Compound & Space group & Theory & Mean net atomic charge of Sr from Bader analysis [e] & Mean net atomic charge of Pb from Bader analysis [e] & Mean net atomic charge of C from Bader analysis [e] & Mean net atomic charge of O from Bader analysis [e] \\
\hline
Sr$_{3}$Pb(CO$_{3}$)$_{4}$ & R32 & r2SCAN & 1.70 & 1.53 & 2.36 & -1.34 \\